Simulation summary

We ran r²SCAN on a (11-20)-cut slab of Co2NiSi3 (about 8 Å thick ({110} on the underlying cubic axes), with Ir for the outermost Co) and found that its work function Φ is 4.76 eV. We ran r²SCAN+rVV10 on Mg6Rh2Pd(0001) surface [P-3m1, No. 164] (16.9 Å film) and found that its work function Φ is 3.25 eV. When Ti3TaIn2C2(11-20) surface [P3m1, No. 156] (6.2 Å film) is calculated with vdW-DF3-opt1, the work function Φ is 3.82 eV. We ran PBEsol on Ta3Nb4Rh(110) surface [P4/mmm, No. 123] (4.6 Å film) and found that its work function Φ is 4.43 eV.